Calculated properties

formula & space group & case & theory & result \\
\hline
ordered Si1.5Ge0.5C & Cm, no. 8 & - & PBEsol & formation energy per atom 0.17 eV atom⁻¹ \\
CaTiPb2O6 & P4mm, no. 99 & under biaxial strain of +0.75% in the (001) plane & GLLB-SC & conduction-band effective mass 0.41 m_e \\